At the optB88-vdW level, ordered Ta0.5Nb0.5Ru (No. 123) (+0.8% biaxial strain in the (001) plane) shows an atomic volume of 16.2 Å³ per atom.
At the r²SCAN level, wurtzite Si0.5Ge0.5 (No. 186) (-1.2% uniaxial strain along [0001]) shows a lowest zone-center optical phonon frequency (negative if imaginary) of 74.53 cm⁻¹.
At the MACE-MPA-0 (machine-learned potential) level, TiCrC (R3m) shows a compression modulus of 161 GPa.
According to GGA-PBE, cubic perovskite PbMoO3 (No. 221) has an electronic DOS in a window of about ±0.2 eV centered on the Fermi energy of 0.429 states/eV per atom.